DFT results

[TM] K2HfCl4Br2 (I4/m) (remark: doubtful): harmonic mean of the directional hole effective masses = 1.937 m_0
[PBEsol] Al4PAsSb2 (Pmm2, #25): harmonic mean of the directional hole effective masses = 0.222 m_0, modulus of rigidity (Hill average) = 33.74 GPa, aggregate Young's modulus Y (VRH) = 86.24 GPa, ν (Hill average) = 0.278, estimated Vickers hardness (empirical correlation) = 5.095 GPa
[PBEsol] Al3B2P3As2 (R3m, #160): harmonic mean of the directional hole effective masses = 0.341 m_0, modulus of rigidity (Hill average) = 55.71 GPa, aggregate Young's modulus Y (VRH) = 140.0 GPa, C11 = 168.0 GPa, C12 = 50.16 GPa
[r²SCAN] Ca2PdH4 (I4/mmm): harmonic mean of the directional hole effective masses = 0.790 m_0
[PBEsol] CsLaTe2 (R3m) (remark: doubtful): harmonic mean of the directional hole effective masses = 0.576 m_0
[TASK] NaFeO6Br (P312): harmonic mean of the directional hole effective masses = 1.763 m_0, largest single-site spin moment (m_max) = 2.036 μ_B
[LDA] BeCuAgGeS4 (I-4): harmonic mean of the directional hole effective masses = 0.290 m_0
[r²SCAN] Rb2CsTeH (P4/mmm): harmonic mean of the directional hole effective masses = 0.755 m_0
[PBEsol] BaCa3Se4 (Cmmm): harmonic mean of the directional hole effective masses = 0.413 m_0, modulus of rigidity (Hill average) = 29.80 GPa, aggregate Young's modulus Y (VRH) = 74.15 GPa, ν (Hill average) = 0.244, longitudinal acoustic velocity (polycrystalline average) = 4.532 km/s
[AM05] BeZn2S3 (Imm2, #44): harmonic mean of the directional hole effective masses = 0.463 m_0
[HISS+SOC] Rb2TlI3 (Immm, #71) (remark: doubtful): harmonic mean of the directional hole effective masses = 1.030 m_0
[PBEsol] ordered KCl0.2I0.8 (Immm, #71): harmonic mean of the directional hole effective masses = 1.143 m_0, modulus of rigidity (Hill average) = 6.69 GPa, aggregate Young's modulus Y (VRH) = 17.10 GPa, ν (Hill average) = 0.278, longitudinal acoustic velocity (polycrystalline average) = 2.679 km/s
[r2SCAN-L] CaMgGe (P4/nmm) (remark: doubtful: the gap is so narrow that the bands may be inverted): harmonic mean of the directional hole effective masses = 0.225 m_0
[r²SCAN] In2Al4AsP3Sb2 (C2, #5) (remark: doubtful): harmonic mean of the directional hole effective masses = 0.330 m_0
[MVS] SrLiAs (P-6m2, #187): harmonic mean of the directional hole effective masses = 0.545 m_0
[revTPSS] Mg4HfGeO8 (F-43m, #216) (remark: doubtful): harmonic mean of the directional hole effective masses = 2.742 m_0
[TASK] SrCa4CdTe6 (C2/m, #12): harmonic mean of the directional hole effective masses = 0.436 m_0
[mBJ] Pb2AlTaO6 (Fm-3m, #225): harmonic mean of the directional hole effective masses = 0.537 m_0
[PBEsol] YSc2In2N5 (Imm2, #44) (remark: doubtful): harmonic mean of the directional hole effective masses = 0.458 m_0
[MS-B86bl] Sc3In3GaN7 (R3m, #160): harmonic mean of the directional hole effective masses = 0.462 m_0
[LDA] K2InBiI6 (R3): harmonic mean of the directional hole effective masses = 0.164 m_0
[LDA] Y2ScAlS6 (R3): harmonic mean of the directional hole effective masses = 0.483 m_0
[LAK] Cu2CdGeS2Te2 (Fmm2): harmonic mean of the directional hole effective masses = 0.297 m_0
[PBEsol] Al2HfO5 (C2/c, #15): harmonic mean of the directional hole effective masses = 1.234 m_0, modulus of rigidity (Hill average) = 113.1 GPa, aggregate Young's modulus Y (VRH) = 286.9 GPa, ν (Hill average) = 0.269, longitudinal acoustic velocity (polycrystalline average) = 7.487 km/s
[MVS] Sr3PbS4 (Pm-3m): harmonic mean of the directional hole effective masses = 0.150 m_0
[r²SCAN] ZnHfF6 (Fm-3m) (remark: doubtful): harmonic mean of the directional hole effective masses = 1.238 m_0
[r²SCAN] ordered Mg0.8Cd0.2S (I-4m2, #119) (remark: doubtful): harmonic mean of the directional hole effective masses = 0.853 m_0
[BLYP] SrCaC2O6 (R-3, #148): harmonic mean of the directional hole effective masses = 2.840 m_0
[LDA] Na2Li2BaP2 (R-3m, #166): harmonic mean of the directional hole effective masses = 0.471 m_0
[rSCAN] rock-salt cesium fluoride (Fm-3m, #225), +1.6% [001] uniaxial strain, lateral dimensions fixed: harmonic mean of the directional hole effective masses = 1.973 m_0, strain energy E_s = 1.843 meV/atom, tension-positive uniaxial stress = 0.737 GPa
[SOGGA] Fr2Li3I5 (C2/m, #12): harmonic mean of the directional hole effective masses = 0.805 m_0
[HISS+SOC] BaTaNbF6 (P312, #149) (remark: doubtful): harmonic mean of the directional hole effective masses = 0.147 m_0